Simulation summary

crystal & symmetry & system & theory & ionization energy [eV] \\
\hline
Cu2MgGeTe4 & I-42m & (101) surface, ending in half a plane of Mg over Te, from the bulk band edges & HSE & 5.5 \\
Ag5SbS4 & Cmc21 & (110) surface, ending in half a plane of Ag over half a plane of S, half a plane of S, half a plane of Ag and Ag, from the bulk band edges & HSE & 6.2 \\
Y2MgHfO6 & P21/c & (111) surface, ending in O over 2 O, O and O, from the bulk band edges & HSE & 7.7 \\
mawbyite (As$_2$Fe$_2$H$_2$O$_{10}$Pb) & - & (20$\bar{1}$) face, O-terminated, with O, As, H and O beneath, from the bulk band edges & HSE & 9.2 \\
RhScZn$_4$ & F$\bar{4}$3m & (100) face, terminated by a half layer of Rh, with 2 Zn beneath, from the bulk band edges & HSE & 4.3 \\
Li$_6$NaO$_8$RbSi$_2$ & C2/m & (20$\bar{3}$) face, terminated by Li (out of Li$_2$Si), with Rb$_{0.5}$O$_2$ (out of RbNaLi$_2$O$_6$), O, LiSi (out of Li$_2$Si), Li (out of Li$_2$Si), Rb$_{0.5}$NaLi$_2$O$_4$ (out of RbNaLi$_2$O$_6$), O, LiSi (out of Li$_2$Si) and Li$_2$Si beneath, from the bulk band edges & r²SCAN & 5.0 \\
Tutton's salt Cs$_2$Mn(SO$_4$)$_2$·6H$_2$O & - & (010) face, O-terminated, with OH beneath, from the bulk band edges & HSE & 6.5 \\
CaF$_5$Ti & C2/c & (110) face, F-terminated, with F and F beneath, from the bulk band edges & r²SCAN+U & 7.0 \\
Li$_4$O$_5$Se & C2/c & (110) face, Li-terminated, with O beneath, from the bulk band edges & HSE & 6.9 \\
OPYZn & R$\bar{3}$m & (10$\bar{1}$4) face, ZnO-terminated, with P beneath, from the bulk band edges & r²SCAN & 4.2 \\
CoGeLi$_2$S$_4$ & Pc & (010) face, LiCoS$_2$-terminated, with S beneath, from the bulk band edges & HSE & 6.7 \\
BeCu$_2$GeTe$_4$ & I$\bar{4}$ & (103) face, Cu-terminated, with Te beneath, from the bulk band edges & r²SCAN+rVV10 & 5.3 \\
CeHf$_7$O$_{16}$ & P$\bar{1}$ & (100) face, O-terminated, with O and 2 O beneath, from the bulk band edges & HSE & 6.6 \\
GeMn$_2$O$_4$ & Pbam & (111) face, terminated by 2 O, with MnO beneath, from the bulk band edges & HSE & 5.2 \\
GaS$_2$ & P$\bar{1}$ & (11$\bar{1}$) face, S-terminated, with Ga beneath, from the bulk band edges & r²SCAN+rVV10 & 6.2 \\
CdHgTe$_2$ & Cm & (30$\bar{1}$) face, CdHgTe2-terminated, with CdHgTe2 beneath, from the bulk band edges & HSE & 5.5 \\